Simulation summary

PdGeSe4, V_Pd (q = 0) in a sheet, supercell of 36 atoms | r2SCAN+rVV10 | workfunction: 5.97 eV
MoRu2, (0001)-cut slab, t ≈ 13 Å, outermost Ru atoms replaced with Ni | HSE12s | workfunction: 3.87 eV